2H-SiC (space group P63mc), -3% uniaxial strain along [1-100]
functional: LDA
total energy per atom referenced to zero strain: 14.45 meV atom⁻¹
uniaxial stress (+ tensile, − compressive): -15.08 GPa

AlCHfTa (space group P-3m1, #164), +1.2% uniaxial strain along [0001]
functional: PET-MAD-S 1.6 (machine-learned potential)
total energy per atom referenced to zero strain: 1.537 meV atom⁻¹
uniaxial stress (+ tensile, − compressive): 2.295 GPa

ordered Ga0.75Al0.25N (space group R-3m, #166), +1.5% biaxial strain in the (0001) plane
functional: PET-OMat-S (machine-learned potential)
total energy per atom referenced to zero strain: 7.082 meV atom⁻¹
mean biaxial stress (tension positive): 7.846 GPa

O2Ti (space group Pnma, #62), +2.25% shear strain between [100] and [001]
functional: GFN1-xTB (tight binding)
remark: doubtful: it relaxed to a cell whose proportions differ from the given one's by over 8%
total energy per atom referenced to zero strain: 0.366 meV atom⁻¹
shearing stress: 0.347 GPa

PtSi3Sm (space group I4mm, #107), -0.5% biaxial strain in the (001) plane
functional: SevenNet-l3i5 (machine-learned potential)
total energy per atom referenced to zero strain: 0.332 meV atom⁻¹
mean biaxial stress (tension positive): -0.590 GPa

N8Si5Zr (space group I-4, #82), +0.75% biaxial strain in the (001) plane
functional: GFN1-xTB (tight binding)
total energy per atom referenced to zero strain: 0.852 meV atom⁻¹
mean biaxial stress (tension positive): 1.636 GPa

hexagonal La2O2S, +2.4% biaxial strain in the (11-20) plane, other dimensions held
functional: PBEsol
total energy per atom referenced to zero strain: 15.29 meV atom⁻¹
mean biaxial stress (tension positive): 5.229 GPa

CHf2MoN2 (space group P3m1, #156), -1.5% biaxial strain in the (0001) plane
functional: PET-OMat-S (machine-learned potential)
total energy per atom referenced to zero strain: 6.947 meV atom⁻¹
mean biaxial stress (tension positive): -6.264 GPa